- wolframite-type zinc molybdate, silver substituting for zinc, 1 in 4: vdW-DF-cx+SOC (remark: doubtful: the moment doesn't fit the electron count, so bands are partly filled on this k-mesh) total magnetic moment per cell 0.723 μ_B, largest single-site spin moment (m_max) 0.299 μ_B, largest orbital moment magnitude on any atom 0.078 μ_B